Calculated properties

formula & symmetry & system & theory & remark & result \\
\hline
tetragonal Ra₂TeF₂ & #139 & (1 0 0) slab, 4.4 Å slab & DFT-r2SCAN & - & mean nearest-neighbor separation 2.790 angstrom; film thickness measured between the outermost atomic centers 3.966 angstrom; separation of the closest pair of atoms 2.627 angstrom \\
B2 SmRh & - & (1 1 0) slab, 4.8 Å slab & DFT-PBEsol & - & mean nearest-neighbor separation 2.758 angstrom; film thickness measured between the outermost atomic centers 2.791 angstrom; separation of the closest pair of atoms 2.758 angstrom \\
orthorhombic Co₇Cu & #44 & (1 0 0) slab, 3.7 Å slab & DFT-r2SCAN & - & mean nearest-neighbor separation 2.342 angstrom; film thickness measured between the outermost atomic centers 2.498 angstrom; separation of the closest pair of atoms 2.253 angstrom \\
monoclinic Pd₅S₂ & #15 & (0 0 1) slab, 8.0 Å slab & DFT-r2SCAN & - & mean nearest-neighbor separation 2.283 angstrom; film thickness measured between the outermost atomic centers 7.538 angstrom; separation of the closest pair of atoms 2.207 angstrom \\
cubic HfIrSn & #216 & (1 1 0) slab, 11.1 Å slab & DFT-r2SCAN & - & mean nearest-neighbor separation 2.658 angstrom; film thickness measured between the outermost atomic centers 9.113 angstrom; separation of the closest pair of atoms 2.590 angstrom \\
perovskite SrIrO₃ & - & (1 0 0) slab, 5.6 Å slab & DFT-r2SCAN & - & mean nearest-neighbor separation 2.050 angstrom; film thickness measured between the outermost atomic centers 5.093 angstrom; separation of the closest pair of atoms 1.859 angstrom \\
tetragonal CaCo₄In₆ & #121 & (0 0 1) slab, 14.3 Å slab & DFT-r2SCAN & - & mean nearest-neighbor separation 2.593 angstrom; film thickness measured between the outermost atomic centers 13.96 angstrom; separation of the closest pair of atoms 2.306 angstrom \\
trigonal Ag₇Cu₂ & #164 & (101̄0) slab, 9.8 Å slab & DFT-r2SCAN & - & mean nearest-neighbor separation 2.705 angstrom; film thickness measured between the outermost atomic centers 9.436 angstrom; separation of the closest pair of atoms 2.419 angstrom \\
rhombohedral Ca₂LaBiO₆ & #148 & (112̄0) slab, 6.0 Å slab & DFT-HSE06 & - & mean nearest-neighbor separation 2.123 angstrom; film thickness measured between the outermost atomic centers 5.021 angstrom; separation of the closest pair of atoms 1.990 angstrom \\
orthorhombic WVO₄ & #60 & (0 1 0) slab, 16.6 Å slab & DFT-r2SCAN & not the ground state & mean nearest-neighbor separation 1.884 angstrom; film thickness measured between the outermost atomic centers 16.38 angstrom; separation of the closest pair of atoms 1.779 angstrom \\
hexagonal ScPd₆Sn₂ & #189 & (101̄0) slab, 6.5 Å slab & DFT-r2SCAN & - & mean nearest-neighbor separation 2.659 angstrom; film thickness measured between the outermost atomic centers 4.460 angstrom; separation of the closest pair of atoms 2.652 angstrom \\
rhombohedral ordered Ba₂Si₀.₅Ge₀.₅ & #166 & (101̄0) slab, 9.6 Å slab & DFT-r2SCAN & - & mean nearest-neighbor separation 3.302 angstrom; film thickness measured between the outermost atomic centers 8.761 angstrom; separation of the closest pair of atoms 3.147 angstrom \\
HfPt₂Cu & - & (100) surface slab, ~8 Å slab cut parallel to {110} of the tetragonal parent structure, with Ag occupying the outermost Cu sites & DFT-PBEsol & - & mean nearest-neighbor separation 2.728 angstrom; thickness between the outermost atoms 6.671 angstrom; nearest-neighbour distance from a substitution site to the rest of the slab 2.876 angstrom \\
orthorhombic ordered Hg₀.₂Zn₀.₈S₀.₆Se₀.₄ & #44 & (1 0 0) slab, 5.9 Å slab & DFT-HSE06 & - & mean nearest-neighbor separation 2.365 angstrom; film thickness measured between the outermost atomic centers 4.361 angstrom; separation of the closest pair of atoms 2.292 angstrom \\
Ni3Ag3Sn2 & R-3m & (11-20) surface, 4.3 Å film & DFT-r2SCAN & - & mean nearest-neighbor separation 2.519 angstrom; film thickness measured between the outermost atomic centers 2.662 angstrom; separation of the closest pair of atoms 2.277 angstrom \\
tetragonal ordered Mg₀.₈Zn₀.₂Y & #123 & (1 0 1) slab, 10.8 Å slab & DFT-r2SCAN & - & mean nearest-neighbor separation 3.153 angstrom; film thickness measured between the outermost atomic centers 10.98 angstrom; separation of the closest pair of atoms 2.901 angstrom \\